Task: estimate the HSE06+D3(BJ) result for SbAt3 [R-3].
Answer: calculated direct band gap 1.940 eV and direction-averaged hole mass m_h (harmonic mean) 0.725 m0

Task: estimate the HSEsol result for the (110) surface of K3In2Br5 [I4/mmm] (13.0 Å film).
Answer: calculated direct band gap 3.175 eV